First-principles data

monoclinic HfO₂, In–Sc complex (InHf–ScHf), charge -1, spin 1/2, about C1 symmetry, nucleus: Hf with 7 O at 2.05 to 2.25 Å, 2.1 Å from the atom with the most spin by DFT-HSE06 (remark: a lower, rearranged state exists; the isotropic part lacks core polarization) => ¹⁷⁷Hf A-tensor eigenvalue of smallest magnitude -17.4 MHz, intermediate-magnitude principal value of the ¹⁷⁷Hf hyperfine tensor -17.8 MHz, ¹⁷⁷Hf HFC principal value A_ii (greatest in magnitude) -19.8 MHz
HfZrO4 (space group Pc), Sc on Hf's site next to Si on Hf's site, polar orthorhombic phase, Hf and Zr in alternate (001) planes, charge 0, spin 1/2, about C1 symmetry, nucleus: Hf with 7 O at 2.10 to 2.23 Å, 3.63 Å from the atom with the most spin by DFT-HSE06 (remark: a lower, rearranged state exists; the isotropic part lacks core polarization) => ¹⁷⁷Hf A-tensor eigenvalue of smallest magnitude -6.91 MHz, intermediate-magnitude principal value of the ¹⁷⁷Hf hyperfine tensor -7.54 MHz, ¹⁷⁷Hf HFC principal value A_ii (greatest in magnitude) -7.81 MHz